Simulation summary

Task: estimate the ωB97M-V//ωB97X-D3(BJ) result for gaseous LaBr (name: lanthanum monobromide) (remark: a ground state's spin is unsure; spin-contaminated; not a one-electron transition, so may not be a spectrum's first strong band).
Answer: weight of La-centered 6s orbitals in the vertical-ionization hole orbital 71 %, weight of La-centered 5d orbitals in the vertical-ionization hole orbital 24 %, fraction of the vertically ionized orbital outside the occupied free-atom shells 5 % and root-mean-square radius of the orbital emptied on vertical ionisation 2.3 angstrom

Task: estimate the transition-state theory on RPBE result for an Ir adatom on Al(111) (remark: the same calculation in r2SCAN+rVV10 missed its lab check on barriers; the adatom is metastable, as it's lower once it enters or rearranges the surface; the prefactor is assumed, and may be tenfold off).
Answer: single-path hopping rate in the most favourable direction at 25 °C 4.5e+09 s⁻¹, single-path hopping rate in the most favourable direction at 100 °C 2.4e+10 s⁻¹, single-path hopping rate in the most favourable direction at 250 °C 1.8e+11 s⁻¹ and single-path hopping rate in the most favourable direction at 400 °C 5.7e+11 s⁻¹

Task: estimate the r²SCAN-D4//ωB97X-D3(BJ) result for SOF3 → SOF2 + F (gas phase) (remark: not checked against measurements).
Answer: bond dissociation energy at 0 K 1.32 eV

Task: estimate the RPBE-D3//r²SCAN+rVV10 result for HfBr4 on an a-Al2O3 surface with an OH density of 7.2 nm⁻² (adsorbed as the whole molecule, 0.90 per square nanometre) (remark: not checked against measurements; one small patch, and a learned potential made the glass; the surface is metastable, as it has a lower form; a bond of the surface opens).
Answer: Ead (negative values indicate attraction to the surface) -1.83 eV

Task: estimate the rev-vdW-DF2//r²SCAN+rVV10 result for the reaction O-H* + ZrCl4 → O-ZrCl3* + HCl (first ligand exchange) on hydroxylated monoclinic-phase HfO2 (-111), OH site density 2.3 per nm² terminal plus 2.3 per nm² bridging (1.31 nm² surface cell) (remark: not checked against measurements).
Answer: E_rxn (separated products vs. separated reactants) -1.41 eV, E(adsorbed products) − E(separated reactants), before desorption -1.95 eV and energy cost of desorbing the gaseous product from the surface 0.54 eV

Q: What does CCSD(T)//ωB97X-D3(BJ) give for the gas-phase dissociation AlCpH2 → AlCpH + H (remark: not checked against measurements)?
A: The bond dissociation energy at 0 K is 3.36 eV.

Task: estimate the ωB97M-V//ωB97X-D3(BJ) result for gaseous Si(NH2)(OMe) (name: amido(methoxo)silicon) (remark: more diffuse functions might bind the anion more; the ion is at best metastable).
Answer: Si(3p) character of the attached electron's orbital at the anion's equilibrium geometry 86 %, O(2p) character of the attached electron's orbital at the anion's equilibrium geometry 6 %, fraction of the relaxed anion's excess-electron orbital outside the occupied free-atom shells 5 % and r.m.s. radius of the attached electron's orbital in the geometry-optimised anion 2.3 angstrom

Task: estimate the r2SCAN result for H trapped at a vacancy in Ru (P63/mmc) (H next to 3 Ru) (remark: rough, from a coarse k-mesh).
Answer: relaxation volume -2.7 Å3

Task: estimate the r2SCAN result for the (V(Hf) + H(i)) complex in hafnon (HfSiO4) (charge -3, atom: Si with 4 O at 1.58 to 1.66 Å, 2.8 Å from the defect).
Answer: Si Bader charge q (ground state) 3.19 e and change in Si Bader charge relative to the perfect crystal 0.00 e

Task: estimate the scalar-relativistic Hartree-Fock result for an isolated pair of neutral Ar and Zr atoms (lowest electronic state found, relative to the separate atoms) (remark: not checked against measurements).
Answer: V(r = 0.25 Å) 7853.2 eV, V(r = 0.3 Å) 5162.9 eV, V(r = 0.35 Å) 3605.1 eV, V(r = 0.4 Å) 2554.5 eV, V(r = 0.45 Å) 1815.1 eV and V(r = 0.5 Å) 1328.9 eV

Q: What does r²SCAN+rVV10 give for (3-aminopropyl)triethoxysilane adsorbed on W(110), with half a layer of O in threefold hollows (2×1) (adsorbed as the whole molecule, 0.59 per square nanometre) (remark: not checked against measurements)?
A: The Ead (negative values indicate attraction to the surface) is -2.24 eV.

Task: estimate the r²SCAN+rVV10 result for the etch step (*O)2SiF2 + CF4(g) → (*O)SiF3 + *OCF3 (CF4 breaking the Si-O back bond) on amorphous SiO2 with a surface F coverage of 4.1 nm⁻² (at the silicon atom that originally has 1.56 and 1.58 Å Si-F bonds and 1.60 and 1.61 Å Si-O bonds, losing the 1.61 Å bond, 1.45 nm² per cell) (remark: one edge is a state of the slab's back; one patch of a glass that a learned potential made; one site of one small amorphous model; the surface is metastable, as it has a lower form).
Answer: highest occupied level of the slab relative to the vacuum level before reaction -8.84 eV and pre-reaction lowest unoccupied energy level of the slab with respect to vacuum -2.35 eV

Task: estimate the HISS result for amorphous InGaZnO4 with one O atom replaced by F (oxygen site, original nearest neighbors: Ga 1.82 Å, Zn 2.01 Å, In 2.11 Å) (remark: a learned potential made the glass; not checked against measurements; one site in one model; the ion has left its site, so it's more like an interstitial near a neutral vacancy).
Answer: (-1/+1) transition level below the conduction band -0.10 eV

Task: estimate the scalar-relativistic LDA result for an isolated pair of neutral P and Sb atoms (lowest electronic state found, head-on collision, by centre-of-mass energy) (remark: not checked against measurements; the basis may hold a barely bound electron too tightly).
Answer: minimum approach distance at an energy of 3000 eV 0.3804 angstrom

Task: estimate the PBEsol result for Al on Si's site in CoSi2 (Fm-3m) (remark: not checked against measurements).
Answer: relative formation energy of Al (most stable site = 0) under extreme Co-rich conditions, at which a native defect forms at no energy cost 0.00 eV, relative formation energy of Al (most stable site = 0) under extreme Si-rich conditions, at which a native defect forms at no energy cost 0.00 eV and E_f − E_f,min for Al sites at mid-range chemical potentials 0.00 eV

Q: What does r²SCAN with semicore states give for an In atom (bonded to 6 O at 2.11 to 2.45 Å) in amorphous In-Ga-Zn oxide (In:Ga:Zn = 2:2:1) (defect-free, quenched sample 4) (remark: such values missed their lab check, which had only other elements; a learned potential made the glass; the sign means little, as η is near 1)?
A: The ¹¹⁵In NQCC (C_Q) is -163 MHz.

Q: What does rev-vdW-DF2 give for transfer of the CH3C(CH2)(CH3)N ligand from adsorbed Mo(CH3C(CH2)(CH3)N) to the Mo(111) surface, giving Mo* and CH3C(CH2)(CH3)N*?
A: The Mo-N bond length in the transition state (breaking bond) is 2.99 angstrom, the magnitude of the TS imaginary frequency with the slab atoms held fixed is 33 cm-1, the net Bader charge of the adsorbate at the transition state is -1.37 e and the ZPE difference between transition state and initial state is -0.04 eV.

Task: estimate the harmonic transition-state theory on optB88-vdW//rev-vdW-DF2 result for the elementary step RhCl(CO)2* → RhCl(CO)* + CO* on Rh(111) at an Cl precoverage of 6.0 nm⁻² (surface cell area 1.01 nm²) (remark: the same calculation in rev-vdW-DF2 missed its lab check on clean surfaces' barriers; any barrier to entering the layer is left out; may be too fast, as any rise to the separated fragments isn't counted).
Answer: log10 of the reactive sticking coefficient at 300 °C, neglecting site blocking by the layer 0.0

Q: What does scalar-relativistic LDA give for a two-atom system of uncharged Fe and Hf in free space (pair energy minus the sum of the isolated-atom energies, lowest state found) (remark: not checked against measurements)?
A: The V(r = 0.7 Å) is 656.3 eV, the V(r = 0.8 Å) is 358.9 eV and the V(r = 0.9 Å) is 200.6 eV.

Q: What does r²SCAN+rVV10//rev-vdW-DF2 give for atomic Cl adsorbed on Al/Ni-terminated NiAl(110) precovered with 7.5 AlCl per nm² (surface cell area 0.94 nm²) (remark: the same calculation in rev-vdW-DF2 missed its lab check on clean surfaces; the layer rearranges into a higher form than its reference, and a lower one may exist; an adsorbed state may be short-lived)?
A: The adsorption energy, with more negative values meaning stronger binding is -2.23 eV and the E_ads − E_ads(clean surface), positive if weaker is 1.22 eV.

Task: estimate the r²SCAN+rVV10 with HSE06 band edges result for the Ga(Mo) defect in rhombohedral MoS2 (remark: a charge may not be stable; this method missed its lab check).
Answer: minimum stable charge q_min -3 e

Q: What does DD-PBE0 on HSE06 geometries give for the (B(Si) + C(Si)) complex in beta-Si3N4 (q = 0, S = 1/2, approximately C1 symmetry)?
A: The net spin magnetization summed over all B sites is 0.00 electrons, the net spin magnetization summed over all C sites is 0.00 electrons, the net spin magnetization summed over all N sites is 0.98 electrons and the net spin magnetization summed over all Si sites is 0.02 electrons.

Task: estimate the a mean-field microkinetic model on optB88-vdW//rev-vdW-DF2 (worse than guessing on published processes) result for thermal ALD of RuAl on Al-terminated RuAl(100) from Ru(acac)2(CO)2, then Al(CH3)3, then H2 (doses: 10 Pa for 2 s then 100 Pa for 10 s then 100 Pa for 10 s, with 5 s purges, acac: acetylacetonate) (remark: this model missed its lab check; the model has no sink for the precursor's carbon, so any that stays limits growth; saturation is unsure, as dense layers rebuild the surface; no growth of RuAl, with solid Al2O3 favoured; that may be false, as this functional puts deposition too far uphill).
Answer: net areal density of Al atoms added per cycle at 200 °C 0.00 atoms/nm² and net areal density of Ru atoms added per cycle at 200 °C 0.00 atoms/nm²

Task: estimate the B2GP-PLYP-D3(BJ)//ωB97X-D3(BJ) result for the gas-phase dissociative ionization e⁻ + GeF2 → GeF + F⁺ + 2 e⁻ (remark: not checked against measurements).
Answer: thermochemical threshold at 0 K 23.00 eV